Simulation summary

Experiment gives Hg3Te2Br2 (I213) a band gap of 2.7 eV (cubic). Calculations on Hg3Te2Br2 (I2_13) with GW (G₀W₀@HSE06) yield a calculated electronic band gap of 3.20 eV.

With DD-RSH-CAM with spin-orbit coupling, we obtain for Al2InP3 (Cc) a calculated electronic band gap of 2.44 eV.